Simulation summary

formula & symmetry & case & method & result \\
\hline
trigonal Dy2CN2O2 & P-3m1 & lattice parameters set to La2CN2O2 values & PBEsol & density of states within about 0.2 eV of the Fermi level 2.016 states/eV per atom; spin polarisation near the Fermi level -100 %; largest spin moment on one atom 4.808 μB \\
ZrGeO4 & Cmmm & - & LDA & transverse speed of sound in a polycrystal 4.392 km/s; elastic Debye temperature 658.6 K \\
hexagonal SrMgNI & P6_3mc & - & HSE06 & calculated band gap 2.61 eV \\
trigonal Hf2TaSe3Te3 & P3m1 & (0001)-plane biaxial strain: -1.5% & optB88-vdW & volume 26.9 Å³ per atom \\